Calculated properties

1. NaCrS2 (P-3m1), on the lattice of NaCrSe2: HISS calculated band gap 2.64 eV
2. Xe (Fm-3m): DFT-LDA volume per atom 50.1 Å³ per atom